compound, space group, theory, theoretical VBM–CBM gap [eV]
cubic Fr2PdBr6, Fm-3m, HSE06, 1.92